| Compound | Space group | Case | Theory | Remark | Result |
|---|---|---|---|---|---|
| AlOF (amorphous) | - | ligand transfer F* + SOCl2 → Cl* + SOFCl, which hands Cl to a top Al atom (originally bonded to 4 F and 2 O), in-plane supercell area: 1.39 nm2 | RPBE//r2SCAN+rVV10 | not checked against measurements; includes a rearrangement after desorption; one site of one small amorphous model; the starting site has a lower form | energy change on desorption of the gaseous product -1.08 eV |
| amorphous InGaZnO4 of low density (5.53 g/cm³) | - | nearest metal to an H on metal at an O vacancy holding one H (charge -1; with two electrons trapped on metals) | LAK ΔSCF on r2SCAN geometries | not checked against measurements; a learned potential made the glass; most sites may ionize in a larger cell; some sites include a lasting rearrangement of the glass; most sites are probably less stable than at charge +1 | Zn 2p XPS BE shift variability between sites where the probed atom is Zn (1 SD, n = 8) 0.26 eV |
| a-Si₂N₂O terminated by NH₂ (1.7 nm⁻²), OH (3.4 nm⁻²) and NH (3.4 nm⁻²) | - | surface Si atom (bonded to O and 2 N, and to O of the adsorbate; 1.5 Å below the adsorbate-free surface's top heavy atom) beside reacted O2 (split into O (on N) and O (on Si)), 0.85 nm⁻² coverage | r2SCAN on r2SCAN+rVV10 geometries | one small patch, and a learned potential made the glass; the surface is metastable, as it has a lower form; other products may be lower | initial-state Bader charge of Si (no core hole) 3.16 e; q_Bader(Si) with the core hole (hole charge included) 3.27 e |
| bixbyite In₂O₃ | Ia3̄ | complex of In-site Ti and an In vacancy (Ti_In–V_In), at In sites with 6 O neighbors (average 2.18 Å) and 6 O neighbors (average 2.19 Å), spin moment 1 μB in the +1 charge state and 0 μB in the 0 charge state | r2SCAN | one charge is never the lowest (negative U); this method missed its lab check | (+1/0) defect level above the top of the valence band 1.02 eV; (+1/0) defect level below the bottom of the conduction band 0.64 eV |
| Si₂Cl₆* → SiCl₂SiCl₃* + Cl* on the Si-terminated CoSi₂(111) surface with 5.4 CH₂CHCH₂/nm² preadsorbed | - | periodic surface cell of 1.12 square nanometres | optB88-vdW//rev-vdW-DF2 | the same calculation in rev-vdW-DF2 missed its lab check on clean surfaces' barriers; the barrier may be too high, as the path starts above the reactants' lowest state; the surface itself rearranges; the layer rearranges into a higher form than its reference, and a lower one may exist; the barrier may be too low, as DFT didn't follow the whole path | energy of the activated complex relative to the reactant in the gas phase 0.41 eV |
| elementary step Rh(CO)₂* + * → Rh(CO)* + CO* on Rh(111) | - | - | harmonic transition-state theory on optB88-vdW//rev-vdW-DF2 | the same calculation in rev-vdW-DF2 missed its lab check on barriers; a ligand is bound by another atom than usual | log10 of the forward rate constant in s⁻¹ at 200 °C 10.6; log10 of the forward rate constant in s⁻¹ at 300 °C 11.0; log10 of the forward rate constant in s⁻¹ at 400 °C 11.4 |
| m-HfO₂ | - | complex of O-site C and Hf-site Si (C_O–Si_Hf), charge -1, spin 1/2, on the O site with 4 Hf at a mean 2.20 Å, about C1 symmetry, nucleus: Hf with 6 O at 2.02 to 2.31 Å and 1 C at 2.33 Å, 2.33 Å from the atom with the most spin | DD-PBE0 on HSE06 geometries | this charge is never the stable one; the isotropic part lacks core polarization | isotropic component of the ¹⁷⁷Hf hyperfine tensor 7.19 MHz; ¹⁷⁷Hf anisotropic hyperfine parameter b (A∥ = a + 2b) 2.68 MHz |
| HfF₄ (amorphous) | - | reaction Hf* + 4 F* + 3 Ga(NMe2)3(g) → Hf vacancy + HfF(NMe2)3(g) + 3 GaF(NMe2)2(g) at a top Hf atom (originally bonded to 6 F), in-plane supercell area: 1.39 nm2 | RPBE//r2SCAN+rVV10 | r2SCAN+rVV10 missed its lab check on which materials etch; one site of one small amorphous model | overall reaction energy, normalized per atom removed 1.74 eV |